DFT results

1. CrPt<sub>4</sub>Ni<sub>3</sub> (I4/mmm), ε = -3.6% along [001], all other strain components zero: TM DOS within ~0.2 eV of E<sub>F</sub> 1.125 states/eV per atom, spin polarisation of the electronic states near the Fermi level -13.41 %, highest spin moment of any atom 2.192 Bohr magnetons
2. Li<sub>2</sub>MgCl<sub>2</sub>Br<sub>2</sub> (Cmmm): SevenNet-0+D3(BJ) (machine-learned potential) compression modulus 34 GPa